Simulation summary

r²SCAN+rVV10 predicts that monoclinic C4H12Cl4Se2Te in P2_1/c, no. 14 has a nearest neighbours (C–H) of 1.09 Å, a nearest neighbours (C–Se) of 1.94 Å and a nearest neighbours (Te–Cl) of 2.53 Å.
DFT (r2SCAN) predicts that B2 TiPt in Pm-3m, no. 221 has a nearest neighbours (Ti–Pt) of 2.74 Å.
r²SCAN+rVV10 predicts that triclinic C14H14F2N2NiO10S2 in P-1, no. 2 has a nearest neighbours (O–S) of 1.45 Å and a nearest neighbours (Ni–O) of 2.04 Å.
DFT (r2SCAN) predicts that Zr4InSnC2 in P-6m2 has a nearest neighbours (Zr–C) of 2.30 Å, a nearest neighbours (Zr–Sn) of 3.11 Å and a nearest neighbours (Zr–In) of 3.17 Å.